{"compound": "Ni2Si", "space_group": "Pnma, #62", "system": "0.2 at.% Si-rich", "method": "RPBE + dilute-defect thermodynamics", "remark": "the same calculation in r2SCAN missed its lab check on diffusion in compounds; a lower path may exist", "effective activation energy for Si vacancy-mediated diffusion along the a axis at 300 °C (formation + migration) [eV]": 4.35, "E_a = E_f + E_m for diffusion along [100] mediated by Ni antisite-vacancy pairs at 300 °C, effective value [eV]": 7.60, "Q_eff for a-axis diffusion via divacancies at 300 °C, E_f + E_m [eV]": 3.26}
{"compound": "YSi", "space_group": "Cmcm", "system": "0.2 at.% excess Y", "method": "PBEsol + dilute-defect thermodynamics", "remark": "the same calculation in r2SCAN missed its lab check on diffusion in compounds; a lower path may exist", "Q_eff for Si vacancy-mediated diffusion, ∥ b, 300 °C (E_f + E_m) [eV]": 4.86, "Q_eff for Y vacancy-mediated diffusion, ∥ b, 300 °C (E_f + E_m) [eV]": 6.73, "Arrhenius activation energy of D_b for the Si antisite-vacancy pair at 300 °C, including defect formation and migration [eV]": 11.56, "Arrhenius activation energy of D_b for the Y antisite-vacancy pair at 300 °C, including defect formation and migration [eV]": 4.19, "Q_eff for b-axis diffusion via divacancies at 300 °C, E_f + E_m [eV]": 5.65, "E_a^eff (Si_i, b axis, 300 °C), formation + migration [eV]": 5.98}
{"compound": "NbSi2", "space_group": "P6222, #180", "system": "0.2 at.% Si-rich", "method": "r²SCAN + dilute-defect thermodynamics", "remark": "this method missed its lab check on diffusion in compounds", "total effective activation energy (vacancy formation plus migration) for diffusion perpendicular to the c axis by Si vacancies at 300 °C [eV]": 3.99, "basal-plane apparent activation energy for diffusion by the Si interstitial mechanism at 300 °C, formation plus migration [eV]": 2.64}
{"compound": "W5Si3", "space_group": "I4/mcm, #140", "system": "0.2 at.% W-rich", "method": "r²SCAN + dilute-defect thermodynamics", "remark": "this method missed its lab check on diffusion in compounds; a lower path may exist", "total effective activation energy (vacancy formation plus migration) for diffusion perpendicular to the c axis by Si vacancies at 300 °C [eV]": 6.26, "effective activation energy for diffusion in the basal plane via the Si antisite-vacancy pair at 300 °C (formation + migration) [eV]": 7.38, "effective activation energy for diffusion in the basal plane via the W antisite-vacancy pair at 300 °C (formation + migration) [eV]": 5.78, "basal-plane apparent activation energy for diffusion by the W interstitial mechanism at 300 °C, formation plus migration [eV]": 7.07}